RPBE//r2SCAN+rVV10 gives the reaction OH(surface) + HF(g) → F(surface) + H2O(g) on hydroxylated monoclinic HfO2(001), with 7.6 bridging OH per nm², after replacing 0.9 OH per nm² by F (1.05 nm² cell) (remark: not checked against measurements) a mean reaction energy between zero coverage and this coverage of -0.57 eV.
rev-vdW-DF2//r2SCAN+rVV10 predicts that the reaction HCl(g) → HCl(surface, split or whole) on Si(111), each top Si atom capped by one H, after adsorption of 1.7 HCl nm⁻² (1.15 nm² surface cell) (remark: r2SCAN+rVV10 missed its lab check on metals; a rebuilt layer, which a real surface needn't reach) has a mean reaction energy between zero coverage and this coverage of -0.35 eV and a coverage-averaged reaction energy, 0.9 nm⁻² → this coverage of -0.38 eV.
rev-vdW-DF2//r2SCAN+rVV10 predicts that the reaction 1/2 O2(g) → O(surface) on O-covered Al(111) at a coverage of 29.0 O atoms/nm², starting from the clean surface (0.83 nm² surface cell) (remark: r2SCAN+rVV10 missed its lab check; a rebuilt layer, which a real surface needn't reach) has a mean reaction energy between zero coverage and this coverage of -5.06 eV and a coverage-averaged reaction energy, 21.8 nm⁻² → this coverage of -5.42 eV.
rev-vdW-DF2//r2SCAN+rVV10 predicts that the reaction OH(surface) + HF(g) → F(surface) + H2O(g) on fluorine-exchanged hydroxylated α-Al2O3(0001) (15.3 bridging OH nm⁻², 0.7 nm⁻² of them replaced by F) (1.37 nm² surface cell) (remark: not checked against measurements) has a mean reaction energy between zero coverage and this coverage of -0.69 eV.
r2SCAN+rVV10 predicts that the reaction HCl(g) → Cl(surface) + 1/2 H2(g) on initially bare TiN(100), after adsorbing 11.2 Cl per nm² (0.71 nm² cell) (remark: not checked against measurements; a rebuilt layer, which a real surface needn't reach) has a mean reaction energy between zero coverage and this coverage of -1.10 eV.
RPBE//r2SCAN+rVV10 gives the reaction O(surface) + 2 HCl(g) → 2 Cl(surface) + H2O(g) on initially bare rutile SnO2(110), after replacing 7.0 O per nm² by 2 Cl each (1.29 nm² cell) (remark: not checked against measurements; a rebuilt layer, which a real surface needn't reach; sensitive to the slab's thickness) a mean reaction energy between zero coverage and this coverage of -0.21 eV and a coverage-averaged reaction energy, 4.7 nm⁻² → this coverage of 0.81 eV.
rev-vdW-DF2//r2SCAN+rVV10 predicts that the reaction 1/2 Br2(g) → Br(surface) on Br-covered Mo(110) at a coverage of 1.2 Br atoms/nm², starting from the clean surface (0.84 nm² surface cell) (remark: r2SCAN+rVV10 missed its lab check) has a mean reaction energy between zero coverage and this coverage of -2.82 eV.
r2SCAN+rVV10 gives the reaction O(surface) + 2 HF(g) → 2 F(surface) + H2O(g) on fluorinated (111) surface of MgO bearing 13.1 bridging F per nm², following replacement of 6.6 O per nm² by 2 F apiece (0.92 nm² surface cell) (remark: not checked against measurements; a rebuilt layer, which a real surface needn't reach) a mean reaction energy between zero coverage and this coverage of -1.71 eV and a coverage-averaged reaction energy, 4.4 nm⁻² → this coverage of -1.97 eV.
RPBE//r2SCAN+rVV10 gives the reaction HCl(g) → HCl(surface, split or whole) on rearranged OH-terminated amorphous SiO2 after adsorption of 4.1 HCl/nm² (1.45 nm² surface cell) (remark: not checked against measurements; a rebuilt layer, which a real surface needn't reach; one patch of a glass that a learned potential made) a mean reaction energy between zero coverage and this coverage of -0.17 eV and a coverage-averaged reaction energy, 2.8 nm⁻² → this coverage of -0.16 eV.
rev-vdW-DF2//r2SCAN+rVV10 gives the reaction O(surface) + 2 HCl(g) → 2 Cl(surface) + H2O(g) on chlorine-modified amorphous InGaZnO4 (bare starting surface, 0.9 substitutions/nm², each replacing one O with 2 Cl) (1.16 nm² surface cell) (remark: not checked against measurements; one patch of a glass that a learned potential made) a mean reaction energy between zero coverage and this coverage of -2.68 eV.
HSE06//r2SCAN+rVV10 predicts that the reaction O(surface) + 2 HF(g) → 2 F(surface) + H2O(g) on restructured bare (010)-oriented beta-Ga2O3 surface after exchanging 7.3 × 10¹⁴ O atoms/cm² for 2 F apiece (1.37 nm² surface cell) (remark: not checked against measurements; a rebuilt layer, which a real surface needn't reach) has a mean reaction energy between zero coverage and this coverage of -1.69 eV and a coverage-averaged reaction energy, 5.1 nm⁻² → this coverage of -1.17 eV.
r2SCAN+rVV10 predicts that the reaction N(surface) + 3/2 F2(g) → 3 F(surface) + 1/2 N2(g) on AlN(10-10), initially unterminated, after 6.5 N/nm² were exchanged for 3 F each (0.93 nm² surface cell) (remark: not checked against measurements; a rebuilt layer, which a real surface needn't reach) has a mean reaction energy between zero coverage and this coverage of -12.71 eV.
RPBE//r2SCAN+rVV10 gives the reaction 1/2 H2(g) → H(surface) on initially clean InP(110) after adsorption of 16.3 H atoms per nm² (1.47 nm² surface cell) (remark: r2SCAN+rVV10 missed its lab check on metals; a rebuilt layer, which a real surface needn't reach) a mean reaction energy between zero coverage and this coverage of 0.08 eV and a coverage-averaged reaction energy, 12.2 nm⁻² → this coverage of 0.12 eV.
r2SCAN+rVV10 gives the reaction 1/2 O2(g) → O(surface) on initially bare Ge(100), with buckled dimers (p(2×2)), after adsorbing 18.8 O per nm² (1.28 nm² cell) (remark: this method missed its lab check on metals; a rebuilt layer, which a real surface needn't reach) a mean reaction energy between zero coverage and this coverage of -2.74 eV and a coverage-averaged reaction energy, 12.5 nm⁻² → this coverage of -2.65 eV.
rev-vdW-DF2//r2SCAN+rVV10 gives the reaction N(surface) + 3/2 Cl2(g) → 3 Cl(surface) + 1/2 N2(g) on initially pristine (10-10) surface of β-Si3N4 in which 3.0 nitrogen atoms per nm² have each been exchanged for 3 Cl (1.32 nm² surface cell) (remark: not checked against measurements; a rebuilt layer, which a real surface needn't reach; this coverage is unstable against its neighbours, or a lower structure was missed) a mean reaction energy between zero coverage and this coverage of -5.54 eV.
rev-vdW-DF2//r2SCAN+rVV10 predicts that the reaction 1/2 Cl2(g) → Cl(surface) on Cl-covered Ag(100) at a coverage of 3.0 Cl atoms/nm², starting from the clean surface (1.33 nm² surface cell) (remark: r2SCAN+rVV10 missed its lab check) has a mean reaction energy between zero coverage and this coverage of -1.80 eV and a coverage-averaged reaction energy, 0.8 nm⁻² → this coverage of -1.81 eV.